DFT results

compound	symmetry	method	result
Rb2NaBiF6	Fm-3m	r2SCAN + spin-orbit coupling	valence spin splitting 0.00 meV; valence spin splitting coefficient α 0.00 eV Å; conduction spin splitting 0.00 meV; conduction spin splitting coefficient α 0.00 eV Å
C18H13BrSe	P-1	r2SCAN + spin-orbit coupling	valence spin splitting 0.00 meV; valence spin splitting coefficient α 0.00 eV Å; conduction spin splitting 0.00 meV; conduction spin splitting coefficient α 0.00 eV Å
orthorhombic Rb2SeOF4	Cmcm, No. 63	r2SCAN + spin-orbit coupling	valence spin splitting 0.00 meV; valence spin splitting coefficient α 0.00 eV Å; conduction spin splitting 0.00 meV; conduction spin splitting coefficient α 0.00 eV Å
orthorhombic PaCaNaS4	Imma, No. 74	r2SCAN + spin-orbit coupling	valence spin splitting 0.00 meV; valence spin splitting coefficient α 0.00 eV Å; conduction spin splitting 0.00 meV; conduction spin splitting coefficient α 0.00 eV Å
monoclinic C4H6O3	P21/c, No. 14	r2SCAN + spin-orbit coupling	valence spin splitting 0.00 meV; valence spin splitting coefficient α 0.00 eV Å; conduction spin splitting 0.00 meV; conduction spin splitting coefficient α 0.00 eV Å
Sc4O4S3	Amm2	r2SCAN + spin-orbit coupling	valence spin splitting 0.00 meV; conduction spin splitting 0.00 meV
V2WO8	Cm	r2SCAN + spin-orbit coupling	valence spin splitting 0.00 meV; conduction spin splitting 0.00 meV
hexagonal BiAgTeSe	P63mc, No. 186	r2SCAN + spin-orbit coupling	valence spin splitting 0.00 meV; conduction spin splitting 0.00 meV
hexagonal Re3Ba5O15Br	P63cm, No. 185	r2SCAN + spin-orbit coupling	valence spin splitting 0.00 meV; conduction spin splitting 0.00 meV
orthorhombic InCl2F	Immm, No. 71	r2SCAN + spin-orbit coupling	valence spin splitting 0.00 meV; valence spin splitting coefficient α 0.00 eV Å; conduction spin splitting 0.00 meV; conduction spin splitting coefficient α 0.00 eV Å
monoclinic YNa2SbSe4	P2/m, No. 10	r2SCAN + spin-orbit coupling	valence spin splitting 0.00 meV; valence spin splitting coefficient α 0.00 eV Å; conduction spin splitting 0.00 meV; conduction spin splitting coefficient α 0.00 eV Å
orthorhombic RhZnKF6	Imma, No. 74	r2SCAN + spin-orbit coupling	valence spin splitting 0.00 meV; valence spin splitting coefficient α 0.00 eV Å; conduction spin splitting 0.00 meV; conduction spin splitting coefficient α 0.00 eV Å